{"formula": "H_i in the interface region of HfO2 on In-terminated InAs(001)", "case": "6.2 Å into the InAs from interface 1, the upper cation-terminated (001) face of InAs against HfO2, bonded to 1 As at charge +1, bonded to 1 In at charge -1", "xc": "DFT-r2SCAN", "remark": "one site in one model; shallow levels aren't counted", "stable charge across the gap of InAs [e]": 1}